{"formula": "CuYS₂", "sg": "No. 62", "case": "at the lattice parameters of CuSbS₂", "xc": "HSE06 hybrid DFT", "calculated smallest direct gap [eV]": 2.083}
{"formula": "Pb₂ZrTiO₆", "sg": "No. 225", "xc": "revPBE", "volume [Å³/atom]": 14}
{"formula": "Sn₃GeSe₄", "sg": "No. 8", "xc": "rev-vdW-DF2", "density [g/cm³]": 5.803, "mean distance to the nearest neighbour [Å]": 2.798, "lattice constant a [Å]": 5.975, "lattice constant b [Å]": 5.946, "lattice constant c [Å]": 12.00, "β of the conventional cell [°]": 90.83}
{"formula": "CdZn₅S₃Se₃", "sg": "No. 156", "xc": "GLLB-SC", "mean electron mass [m_e]": 0.15}
{"formula": "Ba₂Bi", "sg": "No. 139", "case": "+2% (001) biaxial strain", "xc": "PET-OMAD-S (machine-learned potential)", "energy relative to the unstrained cell [meV/atom]": 4.162, "mean in-plane stress, positive in tension [GPa]": 0.752}
{"formula": "BaCl2", "sg": "P-3m1", "xc": "DFT (PBE)", "remark": "doubtful: it includes the strain energy of another functional's geometry", "energy relative to the Pnma structure [meV/atom]": 95.58}
{"formula": "NbMoN2", "sg": "P-6m2", "xc": "PW91", "remark": "without LO-TO splitting", "top optical phonon [cm-1]": 619}
{"formula": "SnGeO₂", "sg": "No. 129", "case": "-0.8% (001) biaxial strain", "xc": "r²SCAN+rVV10", "hole mass (harmonic mean over directions) [m_e]": 0.958, "energy relative to the unstrained cell [meV/atom]": 1.558, "mean in-plane stress, positive in tension [GPa]": -1.874}